{"compound": "single F-for-O substitution in a low-density model of amorphous InGaZnO4 at 5.24 g/cm³", "system": "at an O site originally bonded to Ga at 1.86 Å, Ga at 1.88 Å, Zn at 2.04 Å", "method": "HSE06 hybrid DFT", "remark": "a learned potential made the glass; not checked against measurements; one site in one model", "reaction energy of filling the O vacancy (negative if favourable) (from ½F2, charge 0 when empty and +1 when filled, Fermi level at the conduction band minimum) [eV]": -4.74, "reaction energy of filling the O vacancy (negative if favourable) (from ½F2, charge +2 when empty and +1 when filled, Fermi level at the conduction band minimum) [eV]": -4.28}